First-principles data

[r2SCAN+rVV10] BiSn3Se6 (No. 11), 119Sn nuclear gamma resonance (NGR) spectrum: average Mössbauer isomer shift (IS) referenced to CaSnO3 or SnO2 = 2.54 mm/s